PBE0-D4//rev-vdW-DF2 gives solid Ir(cod)(C5H5) (molecular crystal, space group P21/c, Z = 4 in the primitive cell, hypothetical structure based on the Co analogue) (remark: the same calculation in rev-vdW-DF2 missed its lab check on differences between like compounds; melting and decomposition are ignored; this method overstates metal-organics' vapor pressures, on average over tenfold) a log10 of the vapor pressure in Pa (25 °C) of -0.2, a log10 of the vapor pressure in Pa (50 °C) of 1.1, a log10 of the vapor pressure in Pa (100 °C) of 3.0, a log10 of the vapor pressure in Pa (150 °C) of 4.5 and a sublimation temperature at a vapor pressure of 1 Torr of 348 K.
DFT-r2SCAN gives the AsGaIn≡As• defect near the interface of Al2O3 on As-ended In0.5Ga0.5As(001) (1.4 Å into the In0.5Ga0.5As from interface 2, the lower As-terminated (001) face of In0.5Ga0.5As against Al2O3, total charge 0, reaction: As-H + H2O → As-OH + H2) (remark: one path at one site in one model; an end point may not be fully relaxed; may include a change elsewhere in the stack; more than one step, with one saddle converged; the path dips below its start; not checked against measurements) a forward barrier of 1.63 eV.
DFT-r2SCAN predicts that a Zn atom (bonded to 4 O; 3.36 Å from the defect) at interstitial H (charge -1; as a hydroxyl; nearest metals Zn at 2.3 Å, Zn at 2.4 Å, Ga at 2.7 Å, Zn at 2.9 Å and Ga at 3.0 Å) in a-In–Ga–Zn–O with cation ratio In:Ga:Zn = 2:1:3 (remark: such values missed their lab check; a learned potential made the glass; it may ionize in a larger cell; metals trap two of the electrons, and in HSE06 such forms are almost never as stable as charge +1) has a quadrupole coupling C_Q of ⁶⁷Zn of 13.6 MHz and a field-gradient asymmetry η of 0.60.
rev-vdW-DF2 gives the reaction Al(C2H5)(acac)* → Al(acac)* + C2H5* on Al/Cu-terminated η2-CuAl(001) (axes b < c < a) (acac: acetylacetonate) (remark: this method puts whole depositions too far uphill) a reaction energy (each species adsorbed separately) of 0.47 eV.
PBEsol on r2SCAN+rVV10 geometries predicts that an unsupported (001) nanosheet comprising 2 cationic layers of m-HfO2 (P21/c) (H2O adsorbed on both faces, 2 per 26 Å² on each) (remark: the same calculation in r2SCAN+rVV10 missed its lab check; the bare film is only metastable) has an energy change from the bare film (per H2O taken up, negative if favorable) of -1.683 eV.
DFT-r2SCAN predicts that ruthenium monosilicide in Pm-3m (under uniaxial strain perpendicular to (100), in-plane lattice parameters fixed) (remark: run without spin, though a magnetic state lies lower at the highest stress) has a distance between the Ru-Ru neighbours that the load stretches most (at 0% tensile strain) of 2.913 Å, a distance between the Ru-Ru neighbours that the load stretches most (at 1.2% tensile strain) of 2.948 Å, a distance between the Ru-Ru neighbours that the load stretches most (at 3% tensile strain) of 3.001 Å, a distance between the Ru-Ru neighbours that the load stretches most (at 6% tensile strain) of 3.088 Å and a distance between the Ru-Ru neighbours that the load stretches most (at 9% tensile strain) of 3.175 Å.
RPBE//rev-vdW-DF2 predicts that the surface reaction CH2CHCHCH(ads) + O(ads) → CH2CHCCH(ads) + OH(ads) on Rh(100) has an activation barrier from the separately adsorbed reactants of 1.28 eV.
optB88-vdW//rev-vdW-DF2 predicts that the reaction Mo(PhEt)2* + O* → Mo(cyclo[C(CHCH3)CHCHCHCHCH])(PhEt)* + OH* on Mo(111) (PhEt: ethylbenzene) (remark: this method puts whole depositions too far uphill; an adsorbate's ring lies on the surface, and has nearly left its metal) has a reaction energy (each species adsorbed separately) of -2.51 eV.
r2SCAN+rVV10 on r2SCAN geometries predicts that the recoil ejection of SiF2(NH2)(NH3) from the surface of rearranged amorphous Si3N4 with NH2 and NH, then modified by adding 6.9 HF per nm² (kick along the outward normal to the group fragment of 1 Si, 2 F, 2 N and 5 H as a whole, which has 1 Si-N bond to the surface and whose Si lies 1.24 Å below the highest atom, 1.16 nm² cell at 0 K) (remark: not checked against measurements; a learned potential made the glass) has a frozen-atom removal energy (to take neutral fragment of 1 Si, 2 F, 2 N and 5 H far away with every atom frozen) of 6.12 eV.
ωB97M-V//ωB97X-D3(BJ) predicts that gaseous Hf(OMe)3(thf) (name: trimethoxo(tetrahydrofuran)hafnium) (remark: not checked against measurements) has an adiabatic electron affinity (the anion is in loosely held pieces) of 0.09 eV.
harmonic transition-state theory on rev-vdW-DF2 predicts that the reaction Zr(cyclo[CCHCHCHCH])Cl3* → ZrCl3* + cyclo[CCHCHCHCH]* on Al-terminated D023-ZrAl3(110) (remark: this method missed its lab check on barriers) has a log10 of the forward rate constant in s⁻¹ (200 °C) of -1.0, a log10 of the forward rate constant in s⁻¹ (300 °C) of 1.7, a log10 of the forward rate constant in s⁻¹ (400 °C) of 3.6 and a log10 of the backward rate constant in s⁻¹ (300 °C, per site at unit coverages) of 8.8.
r2SCAN on r2SCAN+rVV10 geometries gives a surface O atom (bonded to 2 La, and to Al of the adsorbate; accepting an H bond from O; 0.4 Å below the adsorbate-free surface's top heavy atom) beside the adsorbed product of the step O-H* + O-AlMe2* → (O)2AlMe* + CH4 (earlier: AlMe3 monomer binds at O-H and loses Me as CH4) on hydroxylated (0001) surface of hexagonal La2O3 with 10.0 OH groups per nm² (θ = 0.83 nm⁻²) (remark: one of several forms of this termination; the surface is metastable, as it has a lower form; the product may have lower forms) a Bader charge of O (ground state) of -1.51 e.
PBEsol on rescaled r2SCAN geometries gives an isolated [110] nanowire with a diameter of 1.18 nm, made of Al3Os2 in I4/mmm (35 atoms/cell, cell formula Al21Os14, 300 K, I ∥ wire axis) (remark: not checked against measurements; partly reconstructed from the ideal cut; its moments gain little, and may vanish with more k-points) a ballistic conductance of 4.57 G₀, a ballistic conductance per cross-sectional area of 0.326 ×10¹⁵ S/m², a ratio to the bulk's ballistic conductance per area of 0.562, a ratio to the bulk's conductivity (at the same constant relaxation time) of 0.225 and a share of the ballistic conductance in the majority spin channel of 54 %.
DFT-r2SCAN gives the 102 O atoms in amorphous In-Ga-Zn oxide (In:Ga:Zn = 1:4:1) (defect-free, quenched sample 8) (remark: such values missed their lab check; a learned potential made the glass) a mean size of the quadrupole coupling C_Q of ¹⁷O (over all) of 4.52 MHz, a mean size of the quadrupole coupling C_Q of ¹⁷O (over the 77 bonded to 3 metals) of 5.08 MHz and a mean size of the quadrupole coupling C_Q of ¹⁷O (over the 25 bonded to 4 metals) of 2.79 MHz.
DFT-r2SCAN gives an isolated [100] nanowire with a diameter of 1.15 nm, made of osmium monosilicide in Pm-3m (24 atoms/cell, cell formula Os12Si12, 300 K, I ∥ wire axis) (remark: not checked against measurements; magnetic here, unlike the bulk, perhaps spuriously; another spin state competes; another spin state is nearly tied, and may conduct very differently) a ballistic conductance (Fermi level shifted by -0.2 eV) of 10.1 G₀, a ballistic conductance (Fermi level shifted by -0.1 eV) of 10.7 G₀, a ballistic conductance (Fermi level shifted by +0.1 eV) of 10.7 G₀ and a ballistic conductance (Fermi level shifted by +0.2 eV) of 10.6 G₀.
r2SCAN+rVV10 predicts that scandium and tungsten co-doped tetragonal-phase Hf0.5Zr0.5O2 (P42/nmc), at 12.5% and 6.25% of cation sites, respectively (zero pressure, one Hf13Zr13Sc4W2O64 SQS) (remark: not checked against measurements; the tetragonal cell is distorted, and is tetragonal only on average) has a mean optical permittivity of 4.93.
HSE06 band edges on the r2SCAN+rVV10 line-up gives a shorted capacitor of wurtzite Al0.67Sc0.33N (0001) on Pt(111) and under W-ended WN(0001) (8 cation planes thick, ordered alloy with zigzag chains of the rarer cation, fcc Pt and NiAs-type WN strained to fit the film, abrupt single-domain model, polarized away from the top interface) (remark: this method missed its lab check) an electron barrier (interface that the polarization points away from) of 1.09 eV, an electron barrier (interface that the polarization points toward) of 2.58 eV, a hole barrier (interface that the polarization points away from) of 3.23 eV and a hole barrier (interface that the polarization points toward) of 1.74 eV.
LAK on r2SCAN geometries gives a Zn atom (bonded to 5 O; to 4 O without the defect; 3.86 Å from the defect) at an O vacancy holding two H (charge 0; as two H on metals; the missing O was bonded to 2 In and 1 Zn; nearest metals Zn at 1.8 Å, In at 1.9 Å, In at 2.4 Å, In at 3.1 Å and Zn at 3.6 Å) in amorphous In-Zn-O with In:Zn = 1:2 (remark: such values missed their lab check; a learned potential made the glass) a quadrupole coupling C_Q of ⁶⁷Zn of -20.4 MHz.
HSE06 on r2SCAN geometries predicts that the 36 Zn atoms in amorphous In-Zn-O with In:Zn = 1:1 (defect-free quenched configuration #6) (remark: such values missed their lab check; a learned potential made the glass) has a mean size of the quadrupole coupling C_Q of ⁶⁷Zn (over all) of 22.8 MHz, a mean size of the quadrupole coupling C_Q of ⁶⁷Zn (over the 30 bonded to 4 O) of 23.7 MHz and a mean size of the quadrupole coupling C_Q of ⁶⁷Zn (over the 5 bonded to 5 O) of 19.9 MHz.
PBEsol on r2SCAN geometries gives solute Pd atoms in titanium carbide in Fm-3m (chemical-potential range limited by precipitation of the pure elements or by vacancies forming spontaneously, without other compounds as competing phases) (remark: the same calculation in r2SCAN missed its lab check) an equilibrium activation energy of diffusion by C vacancies, from its most stable site (Ti-rich) of 2.59 eV and an equilibrium activation energy of diffusion by C vacancies, from its most stable site (C-rich) of 4.60 eV.
r2SCAN+rVV10 gives the band of the symmetric Ge-H stretch of GeH3 bonded to Si (one mode per cell) at the reacting site after the step Ge2H6(g) → GeH3* + GeH3* (at the two atoms of one dimer (bare Si and bare Sn)) on otherwise H-covered Si(001)-2×1 (2.4 nm² cell) (remark: not checked against measurements; the product may have lower forms) an infrared intensity (per cell, field normal to the surface) of 22 km/mol.
RPBE on rescaled r2SCAN geometries gives decohesion at a (0001) layer of copper atoms substituting for ruthenium in ruthenium in P6_3/mmc (1 Cu per 3 primitive in-plane unit cells (planar density 5.26 × 10¹⁴ cm⁻²), electrically neutral cell, fracture plane between layers initially 2.13 Å apart) (remark: not checked against measurements) a change in the rigid work of separation per Cu atom (from the pure crystal's) of -0.92 eV, a peak traction (in rigid separation, estimated at r2SCAN's peak opening) of 30.8 GPa and a relative change in the peak traction (from the pure crystal's, estimated at r2SCAN's peak opening) of -11.6 %.
HISS predicts that a Ge atom occupying an Y lattice site in C-type yttrium oxide (Y site with 6 O ligands, mean bond length 2.28 Å, net spin moment 1 μB when the charge is -2 and 0 μB when it is -3) (remark: this method missed its lab check) has a transition level above valence band (-2/-3) of 6.00 eV and a transition level below conduction band (-2/-3) of 0.42 eV.
LAK on r2SCAN geometries gives an O atom (bonded to 1 Ga and 3 Zn; 3.99 Å from the defect) at interstitial H (charge -1; as a hydroxyl; nearest metals Zn at 2.5 Å, Zn at 2.6 Å, Zn at 2.7 Å, Zn at 2.8 Å and Zn at 2.9 Å) in amorphous Ga-Zn-O with Ga:Zn = 1:5 (remark: such values missed their lab check; a learned potential made the glass; metals trap two of the electrons, and in HSE06 such forms are almost never as stable as charge +1; includes a lasting rearrangement of the glass) a quadrupole coupling C_Q of ¹⁷O of -2.36 MHz.
DFT-r2SCAN predicts that a Ge vacancy near the interface of HfO2 on Ge(001) (3.2 Å into the Ge from interface 1, the upper (001) face of Ge against HfO2, at a site bonded to 4 Ge) (remark: one site in one model; one charge is only metastable; includes a wider rearrangement of the stack; an unsure charge correction; the same calculation in HSE06 missed its lab check) has a transition level above valence band of Ge (+4/+3) of -0.29 eV, a transition level above valence band of Ge (+3/+2) of -0.14 eV, a transition level above valence band of Ge (+2/+1) of 0.42 eV and a transition level above valence band of Ge (+1/0) of 0.53 eV.
r2SCAN+rVV10 gives the band of the wag of CH2 bonded to C and Ir (mixed with the rock of CH3 bonded to C; one mode per cell) at the reacting site after the step ZnEt2 → ZnEt* + Et* on bare Ir(111) (1.0 nm² cell) (remark: such values missed their lab check in r2SCAN+rVV10; noisy force constants; the product may have lower forms) a harmonic wavenumber of 1161 cm-1 and a harmonic wavenumber with D in place of H of 930 cm-1.
DFT-HSE06 gives Mg on In's site next to interstitial F in bixbyite In2O3 in Ia-3 (charge -1, spin 1/2, on the In site with 6 O at a mean 2.18 Å, about C1 symmetry, nucleus: O with 3 In at 2.12 to 2.18 Å and 1 Mg at 2.19 Å, 2.61 Å from the atom with the most spin) (remark: a lower, rearranged state exists) a principal ¹⁷O hyperfine value (smallest in size) of -6.47 MHz, a principal ¹⁷O hyperfine value (middle in size) of -6.54 MHz, a principal ¹⁷O hyperfine value (largest in size) of -41.1 MHz and a core-polarization part of the isotropic ¹⁷O hyperfine coupling of 9.71 MHz.
ωB97X-D3(BJ) predicts that the first-order saddle point on the gas-phase protolysis pathway from SiH2I2 + HBr to SiH2BrI + HI (S = 0 pathway) has a magnitude of the imaginary frequency of 291 cm-1 and a total Hirshfeld charge on the first reactant's atoms of -0.25 e.
RPBE//rev-vdW-DF2 predicts that the reaction Co(iPr-amd)2* → Co(iPr-amd)* + iPr-amd* on Co/Si-terminated CoSi(100) precovered with 20.5 Co per nm² (1.56 nm² cell, iPr-amd: N,N'-diisopropylacetamidinate) (remark: may include the slab's own magnetism; only an estimate, as no saddle converged; may be bound too weakly, as this method favours another spin) has an activation barrier from the adsorbed reactant of 1.42 eV and an energy of the transition state relative to the gas-phase reactant of 0.93 eV.
rev-vdW-DF2 gives an ordered monolayer of the thiol C12H26S (R-SH → RS* + ½ H2, R = dodecyl) on (110) face of bare copper (5.58 molecules/nm², 1 per cell) (remark: without the metal adatoms that real thiolates bind) a number of gauche bonds in the tails of 0 per cell, a mean number of bonds to the surface of 2 per molecule and a mean bond length from the molecule's S to the surface's Cu of 2.24 Å.
DFT-r2SCAN gives an In atom (bonded to 5 O; 3.53 Å from the defect) at interstitial H (charge -1; as H on metal; nearest metals In at 1.9 Å, In at 2.0 Å, Ga at 3.2 Å, Ga at 3.2 Å and In at 3.5 Å) in amorphous In-Ga oxide (In:Ga = 1:2) (remark: such values missed their lab check, which had only other elements; a learned potential made the glass; usually not the lowest form at this charge; includes a lasting rearrangement of the glass; the sign means little, as η is near 1) a quadrupole coupling C_Q of ¹¹⁵In of -285 MHz and a field-gradient asymmetry η of 0.96.
ωB97M-V/SMD//B3LYP-D4 with 12 explicit outer waters gives the aqueous species Sn(NH3)(H2O)4²⁺ (roughly square pyramidal, singlet) a total intrinsic atomic orbital charge on the outer waters of 0.40 e.